compound	space group	system	functional	remark	result
AlN	P63mc	recoiling N atom, wurtzite structure, bonded to 4 Al, 192-atom cell at 0 K, kicked along [0.19 0.81 -1 0.17], 14° from pointing at a bonded neighbour, on a line that passes 0.4 Å from the Al atom 1.8 Å ahead	r2SCAN molecular dynamics	not checked against measurements	energy stored in the relaxed damage (after a recoil of 61.6 eV) 9.60 eV
H-terminated Si(001)-(2×1) except at the reaction site	-	reaction SiCl3* + H* → SiCl2* + HCl(g) (elimination from an adsorbed fragment; the group's Cl leaves with the other site's H) at neighbouring atoms of two dimers in one row (Si-SiCl3 and Si-H), 2.36 nm² slab cell	HSE06-D3(BJ)//r2SCAN+rVV10	not checked against measurements; a lower path may exist	activation barrier 3.30 eV
gaseous FeBr(CO)3⁺	-	cation of: bromotricarbonyliron	ωB97M-V//ωB97X-D3(BJ)	-	ground-state spin multiplicity 5
clean C54 TiSi2(001) versus amorphous SiO2 with 4.1 OH groups per nm²	-	initial uptake of dichlorobis(cyclopentadienyl)hafnium with no inhibitor, precursor pressure at the surface 10 Pa	transition-state theory on r2SCAN+rVV10 (no better than guessing on published processes)	this method missed its lab check on sticking probabilities; first steps on ideal surfaces, not a film's selectivity; one patch of a glass that a learned potential made; the limits are for a further step that takes 1 s or no time; the reference surface relaxed to a lower form; the slab has a lower form; this approach missed its lab check on selectivity; uptake on SiO2 may be too low; uptake on TiSi2(001) may be too high	lower limit of log10 of the uptake rate on TiSi2(001) over that on SiO2 (150 °C) 0.0; upper limit of log10 of the uptake rate on TiSi2(001) over that on SiO2 (150 °C) 2.0
alpha-cristobalite SiO2 (101) surface carrying 4.9 × 10¹⁴ NH2/cm²	-	band of the skeletal bend at N bonded to two C and Hf (mixed with the skeletal bend at Hf bonded to five N; the lower in wavenumber of 2 such; one mode per cell) at the reacting site after the step N-H* + Hf(NEtMe)4 → N-Hf(NEtMe)3* + HNEtMe, lateral cell size 1.6 nm²	r2SCAN+rVV10	such values missed their lab check in r2SCAN+rVV10; one of several forms of this termination; the product may have lower forms; less sure, as it couples to atoms that were held	harmonic wavenumber 345 cm-1; harmonic wavenumber with D in place of H 303 cm-1
amorphous indium-zinc oxide (1:1 In:Zn)	-	O atom (bonded to 4 Zn; 3.73 Å from the defect) at interstitial H (charge +1; as a hydroxyl; nearest metals Zn at 2.2 Å, Zn at 2.4 Å, Zn at 2.5 Å, In at 2.6 Å and In at 2.7 Å)	HSE06 on r2SCAN geometries	such values missed their lab check; a learned potential made the glass; includes a lasting rearrangement of the glass	quadrupole coupling C_Q of ¹⁷O -2.43 MHz
free pair of neutral carbon and lanthanum atoms	-	ΔE = E_pair − ΣE_atom, lowest electronic state identified	scalar-relativistic PBE0	not checked against measurements	interaction energy (0.45 Å apart) 931.4 eV; interaction energy (0.5 Å apart) 687.5 eV; interaction energy (0.6 Å apart) 391.1 eV; interaction energy (0.7 Å apart) 236.1 eV; interaction energy (0.8 Å apart) 147.8 eV; interaction energy (0.9 Å apart) 92.17 eV
YSi	Cmcm	interstitial Si	PBEsol + transition-state theory with r2SCAN vibrations	the same calculation in r2SCAN missed its lab check on diffusion in compounds; a lower path may exist	log10 of the defect's own diffusion coefficient in cm²/s at 300 °C (along b) -12.7
Cu (111), bare	-	tricarbonyl(trimethylenemethane)ruthenium adsorbed on a full inhibitor layer of hexafluoroacetylacetone (enol) (bound by Hhfac → C5HO2F6* + ½ H2; 2.7 per nm²), surface cell area 1.48 nm², p = 10 Pa	transition-state theory on optB88-vdW//r2SCAN+rVV10	not checked against measurements; with estimated vibrations	log10 of the equilibrium fractional coverage by the intact molecule, ignoring reactions (250 °C) -9.4
gallium(III) nitride	-	O interstitial defect, charge 0, atom: Ga with 1 O at 1.81 Å and 3 N at 1.91 to 1.94 Å, 1.8 Å from the defect	PBEsol ΔSCF on r2SCAN geometries	such values missed their lab check, which had only other elements	core-level Ga 2p binding-energy shift (relative to the perfect crystal) 0.02 eV
metal–ferroelectric–metal stack (P4mm BaTiO3 (001) film, IrAl (001) electrodes with Ir termination, short-circuited)	-	16 cation planes thick, ending in TiO2 below and BaO above, CsCl-type IrAl strained to fit the film, abrupt single-domain model, polarized toward the top interface	PBEsol on r2SCAN+rVV10 geometries	not checked against measurements; the electrode is strained by up to 6.2%; a band edge may be pinned at the Fermi level	out-of-plane electric field in the film (negative if it opposes the polarization) 1.2 MV/cm
O diffusion along the coincidence interface of Rh(111) with two sheets of graphene	-	lattice-matched at 13:16 surface cells with a 13.9° twist, mismatch strain of -1.6% and -1.6% taken up by graphene	rev-vdW-DF2	the same calculation in r2SCAN missed its lab check; an idealized interface	activation energy including any defect formation (along [-101]) 0.73 eV; activation energy including any defect formation (along [1-21]) 0.73 eV; activation energy in the easiest direction minus the bulk's -0.69 eV; activation energy in the easiest direction minus the bulk's, plus the segregation energy -3.67 eV
gas-phase DEA reaction TiOCl + e⁻ → TiO⁻ + Cl	-	-	CCSD(T)//ωB97X-D3(BJ)	not checked against measurements; some of this molecule's thresholds have a large triples correction	thermochemical threshold energy at 0 K 3.31 eV
amorphous 10:1:1 indium-gallium-zinc oxide	-	O atom (bonded to 4 In at 2.14 to 2.34 Å), undefected host, quenched structure no. 3	LAK on r2SCAN geometries	such values missed their lab check; a learned potential made the glass	quadrupole coupling C_Q of ¹⁷O 1.66 MHz
Ti2PbC	P6_3/mmc	r2SCAN lattice parameters and atomic positions	HSE06 hybrid DFT	-	product ρλ of resistivity and mean free path (constant mean free path, along a) 9.52 ×10⁻¹⁶ Ω m²; product ρλ of resistivity and mean free path (constant mean free path, along c) 36.2 ×10⁻¹⁶ Ω m²; product ρλ of resistivity and mean free path (constant mean free path, from the conductivity's mean over directions) 12.6 ×10⁻¹⁶ Ω m²
SiBr3I(a) → SiBr2I(a) + Br(a) step on the C49-TiSi2(021) slab terminated by Si (bulk cell with a < c < b)	-	-	harmonic transition-state theory on rev-vdW-DF2	this method missed its lab check on barriers; the surface itself rearranges; a bond is so stretched that an adsorbate may be little more than its pieces	log10 of the backward rate constant in s⁻¹ (300 °C, per site at unit coverages) -2.7